Computed values

formula, space group, method, remark, result
Ag₄Zn₂InGa, Cmmm, DFT (LDA), -, D(E) averaged from about 0.4 eV below to about 0.4 eV above E_F 0.301 states/eV per atom
SnCd₂ZnO₄, Imma, MACE-MPA-0 (machine-learned potential), without LO-TO splitting, highest-frequency Γ mode without LO–TO splitting 431 cm⁻¹